First-principles data

* I6O18TiTl2 (R-3): DFT (r2SCAN) frequency of the strongest IR mode 619 cm⁻¹, intensity of the strongest infrared line 10538 km/mol, total infrared intensity 27192 km/mol, wavenumber of the highest-lying longitudinal polar phonon 822 cm⁻¹